DFT results

| formula | system | functional | remark | root-mean-square deviation of the formation energy from its site average, charge +1 [eV] |
|---|---|---|---|---|
| one Cl atom replacing one O atom in a-InGaZnO4 cooled at a rate of 3 K ps⁻¹ | Fermi level at the conduction band minimum, against ½Cl2 and ½O2 | HSE06 | a learned potential made the glass; not checked against measurements | 0.63 |